{"compound": "(10-10)-oriented wurtzite AlN surface", "space_group": "P6₃mc, #186", "system": "10.8 Å slab", "method": "r2SCAN", "computed direct band gap [eV]": 3.270, "measured": "bulk AlN (wurtzite, P63mc): band gap 6.0 eV (300 K)"}
{"compound": "CaZrO3", "space_group": "P3m1", "method": "PBE", "computed direct band gap [eV]": 3.420}